Calculated properties

Formula	Symmetry	Case	Functional	Energy of formation [eV per atom]	measured
trigonal AlCa<sub>27</sub>Sr<sub>13</sub>NaP<sub>28</sub>	P3	non-spin-polarized	LAK	-1.3	-
trigonal Bi<sub>2</sub>SnIn<sub>3</sub>Cu<sub>3</sub>	P3m1	-	r2SCAN	0.0	-
rhombohedral Nb<sub>6</sub>SnS<sub>14</sub>	R3	-	r2SCAN+rVV10	-1.1	-
Ca2Cu3Be4Al3	Cmmm	-	r2SCAN	-0.1	-
rhombohedral Mo<sub>2</sub>Mn<sub>3</sub>NiN<sub>6</sub>	R3m	-	r2SCAN	-0.5	-
Pt7Ge	I4mm	-	r2SCAN	-0.2	-
D024 Pt<sub>3</sub>Zr	-	-	r2SCAN	-1.1	formation enthalpy -552 kJ/mol, or -1.43 eV/atom (298 K)
cubic ZnMg<sub>3</sub>Se<sub>4</sub>	P-43m	-	HSEsol	-1.3	-
Ba3(O2)7	Cmmm	-	PBEsol	-1.1	-
Mg2HfTiN4	P2/m	-	r2SCAN+rVV10	-1.7	-
trigonal Zr<sub>9</sub>Be<sub>8</sub>PbSi<sub>8</sub>Bi	P3m1	-	r2SCAN	-0.7	-
trigonal BaK<sub>2</sub>O<sub>2</sub>	P-3m1	-	r2SCAN	-1.8	-
orthorhombic Ti<sub>3</sub>BN	Pmn2<sub>1</sub>	-	r2SCAN	-1.2	-
orthorhombic Co<sub>3</sub>NaO<sub>6</sub>	Cmcm	-	r2SCAN	-1.3	-
rhombohedral YLa<sub>2</sub>O<sub>4</sub>	R-3m	-	r2SCAN	-3.4	-
tetragonal PdScLu	I4<sub>1</sub>/amd	-	BEEF-vdW	-0.6	-
K2SrIn3B4SbN4	P3m1	-	r2SCAN	-0.9	-
monoclinic WMnYKO<sub>6</sub>	P2<sub>1</sub>	-	HSE06	-2.5	-
Bi4ZnW3O16	Ccc2	-	r2SCAN	-1.9	-
orthorhombic Al<sub>4</sub>Zn<sub>2</sub>Ir	Cmcm	-	r2SCAN	-0.4	-
tetragonal WTa<sub>2</sub>Te	P4/nmm	-	r2SCAN+rVV10	-0.1	-
orthorhombic Mo<sub>2</sub>Ti<sub>6</sub>N<sub>9</sub>	Imm2	-	r2SCAN	-1.5	-
tetragonal Al<sub>4</sub>CuP<sub>7</sub>	I4<sub>1</sub>/a	-	r2SCAN+rVV10	-0.4	-
Ni4ZnB4	Immm	-	r2SCAN	-0.2	-
WAl4	Cm	-	r2SCAN	-0.2	-
hexagonal PtW<sub>3</sub>C<sub>2</sub>	P-6m2	-	r2SCAN	-0.1	-
monoclinic MgLaSrSbO<sub>6</sub>	P2<sub>1</sub>	-	HSE06	-2.7	-
NbO(AsO4)	P4/n	-	r2SCAN+rVV10	-2.2	-
orthorhombic PaGe	Pnma	-	r2SCAN	-0.4	-
LiNi2SbTe2	P63/mmc	-	r2SCAN	-0.4	-
RaPt2	P6/mmm	-	r2SCAN+rVV10	-0.7	-
Pb3BiIr4O14	Pmma	-	r2SCAN	-1.1	-